Computed values

bilayer of H-WSTe (Te-W-S from the bottom) on H-WSTe (S-W-Te from the bottom) in AbA BcB stacking, bottom-up stacking notation, uppercase anions by r2SCAN+rVV10 (remark: not checked against measurements) -> interlayer charge transfer (electrons moved from the lower to the upper layer) 0.36 ×10¹² cm⁻²